First-principles data

- TiRuIrIn in F-43m: LDA average DOS within approximately ±0.2 eV of the Fermi level 0.168 states/eV per atom, mean magnitude of the group velocity on the Fermi surface 2.788 10⁵ m/s
- Sc2HfAu2 in P-3m1: PBEsol average DOS within approximately ±0.2 eV of the Fermi level 1.081 states/eV per atom, Hill-averaged shear modulus GH 24.87 GPa, VRH Young's modulus 69.19 GPa, C11 145.7 GPa, C12 105.9 GPa, C13 81.85 GPa
- Ga5N2PSbAs in Cm: optB86b-vdW average DOS within approximately ±0.2 eV of the Fermi level 0.109 states/eV per atom
- YZrInGa in F-43m: r2SCAN average DOS within approximately ±0.2 eV of the Fermi level 1.093 states/eV per atom, mean magnitude of the group velocity on the Fermi surface 3.209 10⁵ m/s
- Ta2V2GeSi in P4mm: r2SCAN average DOS within approximately ±0.2 eV of the Fermi level 0.514 states/eV per atom
- Cs2Mn4Se3S in Amm2: PBEsol (remark: not the ground state) average DOS within approximately ±0.2 eV of the Fermi level 0.621 states/eV per atom, spin polarization around the Fermi energy 14.17 %, Hill-averaged shear modulus GH 37.41 GPa, VRH Young's modulus 93.50 GPa, largest single-site spin moment (m_max) 1.403 μ_B, νH 0.250
- ZrMoSe2Te2 in P2/m: revTPSS average DOS within approximately ±0.2 eV of the Fermi level 0.599 states/eV per atom, spin polarization around the Fermi energy -6.79 %, largest single-site spin moment (m_max) 0.581 μ_B
- HfZrSe3Te in P3m1, -0.75% uniaxial strain parallel to [1-100]: rVV10 average DOS within approximately ±0.2 eV of the Fermi level 0.211 states/eV per atom, E(ε) − E(0) 0.431 meV per atom, tension-positive uniaxial stress -0.600 GPa
- Zr2S in P63/mmc, -0.75% uniaxial strain parallel to [0001]: HSE06 average DOS within approximately ±0.2 eV of the Fermi level 0.305 states/eV per atom, E(ε) − E(0) 0.862 meV per atom, tension-positive uniaxial stress -1.817 GPa
- BaIn2Sb in P4mm: HISS average DOS within approximately ±0.2 eV of the Fermi level 0.240 states/eV per atom, mean magnitude of the group velocity on the Fermi surface 6.376 10⁵ m/s
- VWS4 in Amm2: r²SCAN+SOC average DOS within approximately ±0.2 eV of the Fermi level 0.169 states/eV per atom, largest single-site spin moment (m_max) 0.984 μ_B, maximum magnitude of the site-projected orbital moment 0.004 μ_B
- In2Te in Cmcm, (100) biaxial strain, ε = -2%: HSE06 average DOS within approximately ±0.2 eV of the Fermi level 0.306 states/eV per atom, E(ε) − E(0) 3.747 meV per atom, average in-plane normal stress (+ tensile, − compressive) -0.997 GPa
- CaCu5 in F-43m, at the lattice parameters of LaCu5: PBEsol average DOS within approximately ±0.2 eV of the Fermi level 0.498 states/eV per atom, orientationally averaged unscreened plasma frequency 4.944 eV
- Mg2ScPd2 in C2/m: r2SCAN average DOS within approximately ±0.2 eV of the Fermi level 0.465 states/eV per atom
- TaVN2 in Pmm2: HSE06 average DOS within approximately ±0.2 eV of the Fermi level 0.040 states/eV per atom, Hill-averaged shear modulus GH 271.1 GPa, VRH Young's modulus 650.0 GPa, νH 0.199, polycrystalline longitudinal sound velocity 7.997 km s⁻¹, transverse acoustic velocity vT in polycrystalline form 4.904 km s⁻¹
- MoNi3Zn2 in P4/mmm: HSE06 average DOS within approximately ±0.2 eV of the Fermi level 0.425 states/eV per atom, Hill-averaged shear modulus GH 86.13 GPa, VRH Young's modulus 223.2 GPa, C11 319.4 GPa, C12 100.6 GPa, C13 144.3 GPa
- Hf2Mn3Fe in R-3m, -1% uniaxial strain along [0001]: OFR2 average DOS within approximately ±0.2 eV of the Fermi level 0.801 states/eV per atom, spin polarization around the Fermi energy 31.11 %, largest single-site spin moment (m_max) 1.663 μ_B
- Rh2CuAl5 in Pm: SCAN average DOS within approximately ±0.2 eV of the Fermi level 0.256 states/eV per atom
- Ti2Se3 in R-3c, +1% biaxial strain in the (0001) plane: PBEsol average DOS within approximately ±0.2 eV of the Fermi level 0.789 states/eV per atom, E(ε) − E(0) 1.390 meV per atom, average in-plane normal stress (+ tensile, − compressive) 1.180 GPa
- YPdCdGe2 in I-4m2: PBEsol average DOS within approximately ±0.2 eV of the Fermi level 0.223 states/eV per atom, Hill-averaged shear modulus GH 43.98 GPa, VRH Young's modulus 115.5 GPa, C11 150.4 GPa, C12 72.11 GPa, C13 79.00 GPa
- Ta2Mo3N5 in P-6m2: HSE06 average DOS within approximately ±0.2 eV of the Fermi level 0.360 states/eV per atom
- NbZr2TiN2 in Amm2: HSE06 average DOS within approximately ±0.2 eV of the Fermi level 0.337 states/eV per atom
- TaPt2 in Cmcm: HSE06 average DOS within approximately ±0.2 eV of the Fermi level 0.291 states/eV per atom
- Sc3SnC in Pm-3m: LAK average DOS within approximately ±0.2 eV of the Fermi level 0.474 states/eV per atom
- In3NAsSb in P3m1: PBEsol average DOS within approximately ±0.2 eV of the Fermi level 0.189 states/eV per atom, orientationally averaged unscreened plasma frequency 2.151 eV, Drude plasma frequency for light polarized in the basal plane 2.467 eV, ρ0λ averaged over transport directions 60.98 10⁻¹⁶ Ω m², (ρλ)_ab 48.15 10⁻¹⁶ Ω m²
- Sr2Cu in Pnnm, at the lattice parameters of Sr2Au: PBEsol average DOS within approximately ±0.2 eV of the Fermi level 0.656 states/eV per atom
- SnSi7 in P3m1, -1.6% uniaxial strain parallel to [1-100]: WC average DOS within approximately ±0.2 eV of the Fermi level 0.099 states/eV per atom
- BaAuInGe2 in I-4m2: r2SCAN average DOS within approximately ±0.2 eV of the Fermi level 0.232 states/eV per atom, orientationally averaged unscreened plasma frequency 3.567 eV, Drude plasma frequency for light polarized in the basal plane 3.751 eV, c-axis Drude plasma frequency 3.167 eV, ρ0λ averaged over transport directions 32.11 10⁻¹⁶ Ω m², (ρλ)_ab 29.43 10⁻¹⁶ Ω m²
- TaNb2Mo3 in Amm2: HSE12s average DOS within approximately ±0.2 eV of the Fermi level 0.574 states/eV per atom
- SrLuSb in I4/mmm: HSE06 average DOS within approximately ±0.2 eV of the Fermi level 0.900 states/eV per atom, Hill-averaged shear modulus GH 27.18 GPa, VRH Young's modulus 67.70 GPa, C11 78.84 GPa, C12 32.46 GPa, C13 20.43 GPa
- Ru2CuAl in P4mm, on the lattice of Ag2CuAl: LDA (VWN) average DOS within approximately ±0.2 eV of the Fermi level 0.632 states/eV per atom, mean magnitude of the group velocity on the Fermi surface 1.893 10⁵ m/s
- Ti2Sn in P-62m: optPBE-vdW average DOS within approximately ±0.2 eV of the Fermi level 1.250 states/eV per atom